S1 Se1 V1 (No. 187), (0001) biaxial strain, ε = -2% by GGA-PBE -> calculated VBM–CBM gap 0.0 eV
dibarium silicide (No. 62) by revPBE+D3(BJ) -> calculated VBM–CBM gap 0.0 eV
Al2 As3 Ga1 (No. 119) by DFT-LDA -> calculated VBM–CBM gap 1.3 eV
Hg1 Sb2 Si1 (No. 160) by PBE+D3(BJ) -> calculated VBM–CBM gap 0.0 eV